First-principles data

## AlBN2 in P3m1, Ge substituting for Al, 1 in 9
DFT (r2SCAN) results
remark: doubtful: it includes the strain energy of another functional's geometry
ΔE_sub: 5.80 eV

## In2O3 (010) in Pbcn, 8.4 Å thick layer
DFT (PBE) results
ionization energy: 6.31 eV
experiment: In2O3 (Ia-3): ionisation energy 8.15 eV

## MoHfN2 (11-20) in P-6m2, 4.5 Å thick layer
DFT (PBE) results
workfunction: 3.62 eV

## Al4CuRu in R-3m, silicon atom occupying an aluminum lattice site (SiAl) (4-fold site), sublattice concentration 1/16
DFT (PBEsol) results
unit-cell parameter a: 4.068 Å
unit cell dimension c: 20.18 Å
mean distance between the dopant and its 4 nearest neighbours: 2.436 Å
volume change per atom: -1.071 %

## Sn4GeSeTe4 in R3m
DFT (r2SCAN) results
atomic volume: 31.0 Å^3/atom

## MoNbN2 (11-20) in P-6m2, 8.9 Å thick layer
DFT (PBE) results
workfunction: 4.13 eV

## C40 NbSi2 (0001), 10.9 Å thick layer
DFT (PBEsol) results
E_surf: 2.54 J/m^2

## Cd3Zn2S3Se2 in R3m, (11-20) surface, 8.1 Å film
DFT (PBEsol) results
mean nearest-neighbour distance: 2.383 Å
film thickness t from the outermost nuclear positions: 6.587 Å
shortest nearest-neighbor distance: 2.250 Å

## SnBaF4 in P4/nmm, ultrathin sheet, 1L
DFT (LDA) results
electron affinity: 1.34 eV

## GaIn3P2As2 (010) in Cm, 8.3 Å thick layer
HSE06@PBE results
ionization energy: 5.46 eV

## Al2B4N3P3 in Cm
PBE+D4 results
DOS within ~0.4 eV of EF: 0.089 states/eV per atom

## tetragonal zircon VBiO4 (110) in I4_1/amd, 7.8 Å thick layer
DFT (PBE) results
E_surf: 0.46 J/m^2

## TiMoN2 in P-6m2
DFT (PBEsol) results
DOS within ~0.2 eV of EF: 0.346 states/eV per atom
average Fermi velocity: 2.081 10⁵ m/s
Hill-averaged shear modulus GH: 228.2 GPa
Young's modulus E in the Hill approximation: 557.3 GPa
elastic constant C11: 616.0 GPa
elastic constant C12: 206.0 GPa

## AlNi (110) in P2_13, 9.8 Å thick layer
DFT (PBE) results
DOS within ~0.2 eV of EF: 0.522 states/eV per atom

## ZnBeCaGe2 (100) in P4/nmm, 4.0 Å thick layer
DFT (LDA) results
workfunction: 4.13 eV

## ZrSe3, ultrathin sheet
DFT (PBEsol) results
formation enthalpy: -1.08 eV/atom

## orthorhombic CaZrO3 in Pnma, (100) surface, 8.7 Å film
DFT (PBE) results
E_surf: 1.16 J/m^2

## AlSc2B5N8 in Cm
DFT (r2SCAN) results
reciprocal of the direction-averaged inverse hole effective mass: 1.421 mₑ

## CaMg2As2 in C2/m
HSE06+D4 results
theoretical Eg: 1.90 eV

## V2CN in P4/mmm
DFT (LDA) results
DOS within ~0.2 eV of EF: 0.610 states/eV per atom
average Fermi velocity: 4.798 10⁵ m/s

## Mg3ZnO4 in Pm
HSE06@PBE results
theoretical widest band gap in the vicinity of the Fermi level: 4.386 eV
theoretical E_gap (HOMO-LUMO): 4.386 eV

## VLi3S4 in P-43m
BLYP results
electron band mass: 2.54 mₑ

## Ti2Zr2NbHfN6 in Amm2
DFT (PBEsol) results
calculated density: 8.140 g/cc
mean nearest-neighbour distance: 2.150 Å
unit-cell parameter a: 4.409 Å
lattice parameter b: 4.429 Å
unit cell dimension c: 13.24 Å
Hf–neighbour distance averaged over the 6 closest atoms: 2.205 Å

## CeAsS (100) in P4/nmm, 3.9 Å thick layer
DFT (PBE) results
near-EF spin polarization: 95.33 %
largest local spin magnetic moment μ_spin: 0.655 μ_B